Q: What does r2SCAN+rVV10 give for Hf(NMe2)4 adsorbed on fluorinated wurtzite ZnO(0001), with 5.6 bridging F per nm² (coverage 0.92 per nm², intact) (remark: the gap nearly closes, so it's sensitive to the cell and method; the slab has an unscreened polarization field; a bond of the surface opens)?
A: The shortest bond from adsorbate Hf to surface F is 2.17 Å, the shortest bond from adsorbate N to surface Zn is 2.03 Å, the largest change in Hf-N bond length on adsorption is 0.202 Å and the largest change in C-N bond length on adsorption is 0.026 Å.